compound & case & functional & remark & Zr 3d5/2 core ionization energy (relative to the vacuum level of the surface with no adsorbate, calibrated using one experimental peak) [eV] \\
\hline
hydroxylated m-ZrO$_{2}$($\bar{1}$11) slab with 4.5 bridge-bonded OH per nm² of surface & surface Zr atom (bonded to 6 O, and to Cl of the adsorbate; 1.5 Å below the adsorbate-free surface's top heavy atom) beside reacted SiH2Cl2 (split into SiH2 (on O) and 2 × Cl (on Zr)), surface concentration Γ = 0.75 nm⁻² & r²SCAN ΔSCF on r²SCAN+rVV10 geometries & its lab check passed, but had no case like this; its calibration, in a metal, may not carry over; other products may be lower; less sure for a transition metal in a compound & 185.89 \\